Calculated properties

1. InAlP2 (P-4m2) with Be on 3.12% of the In sites (3.4×10²⁰ cm⁻³), ordered alloy, periodic array of neutral dopants, at the undoped r2SCAN lattice, no spin-orbit coupling: LAK on r²SCAN geometries (remark: not checked against measurements) dopant scattering potential for holes (rms matrix element times cell volume, between states 0.48 Å⁻¹ apart and 0.17 eV from the band edge) 53 eV Å³
2. CdTe (F-43m) with Na on 1.56% of the Cd sites (2.3×10²⁰ cm⁻³), periodic array of neutral dopants, at the undoped r2SCAN+rVV10 lattice, no spin-orbit coupling: TASK on r²SCAN geometries (remark: not checked against measurements) dopant scattering potential for holes (rms matrix element times cell volume, between states 0.42 Å⁻¹ apart and 0.12 eV from the band edge) 32 eV Å³
3. AlAs (F-43m) with Be on 1.56% of the Al sites (3.4×10²⁰ cm⁻³), periodic array of neutral dopants, at the undoped r2SCAN lattice, no spin-orbit coupling: r2SCAN (remark: not checked against measurements) dopant scattering potential for holes (rms matrix element times cell volume, between states 0.48 Å⁻¹ apart and 0.13 eV from the band edge) 34 eV Å³
4. GaAs (F-43m) with Sn on 6.25% of the As sites (1.4×10²¹ cm⁻³), periodic array of neutral dopants, at the undoped r2SCAN lattice, no spin-orbit coupling: LAK on r²SCAN geometries (remark: not checked against measurements) dopant scattering potential for holes (rms matrix element times cell volume, between states 0.78 Å⁻¹ apart and 0.29 eV from the band edge) 190 eV Å³
5. 2H-MoTe2 (P63/mmc) with V on 3.12% of the Mo sites (4.1×10²⁰ cm⁻³), bulk layered crystal, periodic array of neutral dopants, at the undoped r2SCAN+rVV10 lattice, no spin-orbit coupling: LAK on r²SCAN+rVV10 geometries (remark: not checked against measurements) dopant scattering potential for holes (rms matrix element times cell volume, between states 0.89 Å⁻¹ apart and 0.13 eV from the band edge) 62 eV Å³
6. GaAlAs2 (P-4m2) with Mg on 12.5% of the Al sites (1.4×10²¹ cm⁻³), ordered alloy, periodic array of neutral dopants, at the undoped r2SCAN lattice, no spin-orbit coupling: r2SCAN (remark: not checked against measurements) dopant scattering potential for holes (rms matrix element times cell volume, between states 0.78 Å⁻¹ apart and 0.23 eV from the band edge) 66 eV Å³
7. beryllium-doped InAlP2 (P-4m2) with [Be_In] = 1.4×10²¹ cm⁻³ (12.5% of that sublattice), ordered alloy, periodic array of neutral dopants, at the undoped r2SCAN lattice, no spin-orbit coupling: r2SCAN (remark: not checked against measurements) dopant scattering potential for holes (rms matrix element times cell volume, between states 0.78 Å⁻¹ apart and 0.21 eV from the band edge) 2 eV Å³
8. 2H-MoS2 (space group P63/mmc) with C replacing 2.08% of the S atoms (7.7×10²⁰ cm⁻³), bulk layered crystal, periodic array of neutral dopants, at the undoped r2SCAN+rVV10 lattice, no spin-orbit coupling: HSE06 on r²SCAN+rVV10 geometries (remark: not checked against measurements) dopant scattering potential for holes (rms matrix element times cell volume, between states 0.66 Å⁻¹ apart and 0.62 eV from the band edge) 120 eV Å³